| crystal | space group | system | theory | remark | surface energy [J/m2] |
|---|---|---|---|---|---|
| tetragonal Ca3MgIn4(110) | P4/mmm, #123 | 10.5 Å film | MACE-MPA-0 (machine-learned potential) | doubtful: the cells may differ in a second way, such as a distortion that only some of them made, so their differences needn't come from the stated change | 0.51 |
| tetragonal Pd4Cu5(110) | I4/mmm, #139 | 11.3 Å film | MEAM (force field) | - | 1.40 |